Computed values

Crystal  Theory  Remark  Result
reaction MoHCp2* → MoCp2* + H* on Si-terminated tetragonal MoSi2(112)  harmonic transition-state theory on optB88-vdW//rev-vdW-DF2  the same calculation in rev-vdW-DF2 missed its lab check on barriers  log10 k_fwd (s⁻¹) at 200 °C 10.3; log10 k_fwd (s⁻¹) at 300 °C 11.0; log10 k_fwd (s⁻¹) at 400 °C 11.4; log10 of the reverse rate coefficient in s⁻¹ per surface site at 300 °C, for unit coverages of the reacting species 6.7
conversion of adsorbed cyclo[CCCHCHCH] to adsorbed CCHCHCHC on RhAl(110) terminated by both Al and Rh  harmonic transition-state theory on r²SCAN+rVV10//rev-vdW-DF2  the same calculation in rev-vdW-DF2 missed its lab check on barriers  log10 k_fwd (s⁻¹) at 200 °C 3.3; log10 k_fwd (s⁻¹) at 300 °C 5.0; log10 k_fwd (s⁻¹) at 400 °C 6.2; log10(k_rev/s⁻¹) at 300 °C 7.9
surface reaction AlHI₂_ads → AlI₂_ads + H_ads on single-crystal Cu(111)  harmonic transition-state theory on r²SCAN+rVV10//rev-vdW-DF2  the same calculation in rev-vdW-DF2 missed its lab check on barriers  log10 k_fwd (s⁻¹) at 200 °C 10.0; log10 k_fwd (s⁻¹) at 300 °C 10.5; log10 k_fwd (s⁻¹) at 400 °C 10.9; log10 of the reverse rate coefficient in s⁻¹ per surface site at 300 °C, for unit coverages of the reacting species 11.9; log10 of the reaction probability per gas-surface collision at 300 °C 0.0
Br loss from TiBr₃* to give TiBr₂* and Br* on Si-terminated C49-TiSi₂(021) (a axis shortest, b axis longest)  harmonic transition-state theory on optB88-vdW//rev-vdW-DF2  the same calculation in rev-vdW-DF2 missed its lab check on barriers; the surface itself rearranges  log10 k_fwd (s⁻¹) at 200 °C 6.9; log10 k_fwd (s⁻¹) at 300 °C 8.0; log10 k_fwd (s⁻¹) at 400 °C 8.7